Computed values

a-GaZnO (Ga:Zn = 1:1), Zn atom (bonded to 4 O at 1.93 to 2.06 Å), no defects, quench #6 by LAK on r2SCAN geometries (remark: such values missed their lab check; a learned potential made the glass) → quadrupole coupling C_Q of ⁶⁷Zn -17.9 MHz
a-GaZnO (Ga:Zn = 1:5), Zn atom (with a share of the trapped electrons; neighbours O at 2.03, 2.08 and 2.10 Å; nearest metal Zn at 2.44 Å; 1.54 Å from the defect) at an O vacancy (charge 0; the missing O was bonded to 4 Zn; nearest metals Zn at 1.5 Å, Zn at 1.7 Å, Zn at 2.4 Å, Zn at 2.9 Å and Zn at 3.0 Å) by r2SCAN (remark: such values missed their lab check; a learned potential made the glass; includes a lasting rearrangement of the glass) → quadrupole coupling C_Q of ⁶⁷Zn -9.1 MHz, field-gradient asymmetry η 0.64